Simulation summary

ωB97M-V//PBE0-D3(BJ) gives the gas-phase reaction TaF5(AsH3) → TaF5 + AsH3 (remark: not checked against measurements) a free energy change ΔG for the reaction at 298 K, 1 bar of 1 kJ mol⁻¹, a free energy change ΔG for the reaction at 500 K, 1 bar of -28 kJ mol⁻¹ and a free energy change ΔG for the reaction at 700 K, 1 bar of -57 kJ mol⁻¹. rev-vdW-DF2 predicts that the band of the bend of OH bonded to two Al (the highest in wavenumber of 3 such; one mode per cell) at the reacting site after the step O-H* + O-MoF5* → (O)2MoF4* + HF (earlier: MoF6 binds at O-H and loses F as HF) on hydroxylated α-Al2O3(0001) slab bearing 15.3 bridging OH per square nanometer of surface (1.4 nm² cell) (remark: such values missed their lab check in r2SCAN+rVV10; the product may have lower forms) has a harmonic frequency ω of 1045 cm-1.